DFT results

TlTaSBr4 (space group #5) | vdW-DF-cx | net moment 0.0 μB/atom
NaLi3N4 (space group #47) | r2SCAN meta-GGA | net moment 0.0 μB/atom
Sc2Ni2Pb (space group P4/mbm) | r2SCAN meta-GGA | net moment 0.0 μB/atom
PbHfS3 (space group Pnma) | r2SCAN+rVV10 | net moment 0.0 μB/atom
Co3PdH (space group #221) | r2SCAN meta-GGA | net moment 1.1 μB/atom
Mn2NiPt (space group #47) | r2SCAN meta-GGA | net moment 0.0 μB/atom
CeCoAl6 (space group #123) | r2SCAN meta-GGA | net moment 0.0 μB/atom
Hf2Rh2In (space group #127) | r2SCAN meta-GGA | net moment 0.0 μB/atom